With DFT-r2SCAN, we obtain for monoclinic Mo3Ac2O12 in #15 a total magnetic moment per atom of 0.0 Bohr magnetons per atom.
With r²SCAN+rVV10, we obtain for trigonal GeSiTe3 in #162 a total magnetic moment per atom of 0.0 Bohr magnetons per atom.
Calculations on monoclinic TiSi2O6 in #15 with DFT-r2SCAN yield a total magnetic moment per atom of 0.0 Bohr magnetons per atom.
With DFT-r2SCAN, we obtain for tetragonal Sn2Zr2SbTe in #129 a total magnetic moment per atom of 0.0 Bohr magnetons per atom.
With DFT-HSE06, we obtain for hexagonal CaO in #194 a total magnetic moment per atom of 0.0 Bohr magnetons per atom.
Calculations on BeZnGa2As2Te2 in P2 with DFT-r2SCAN yield a total magnetic moment per atom of 0.0 Bohr magnetons per atom.
Calculations on hexagonal V14N15 in #187 with DFT-r2SCAN yield a total magnetic moment per atom of 0.0 Bohr magnetons per atom.
With DFT-r2SCAN, we obtain for D022 TaNi3 in I4/mmm a total magnetic moment per atom of 0.0 Bohr magnetons per atom.
Calculations on BaLa3SbTe3 in P63mc with r²SCAN+rVV10 (remark: the magnetic order is undecided) yield a total magnetic moment per atom of 0.0 Bohr magnetons per atom.
Calculations on trigonal ZrIn7Lu27N35 in #143 with DFT-r2SCAN yield a total magnetic moment per atom of 0.0 Bohr magnetons per atom.
With DFT-HSE06, we obtain for rock-salt GaN in Fm-3m a total magnetic moment per atom of 0.0 Bohr magnetons per atom.
Calculations on cubic Cs9AsTe3 in #221 with r²SCAN+rVV10 yield a total magnetic moment per atom of 0.0 Bohr magnetons per atom.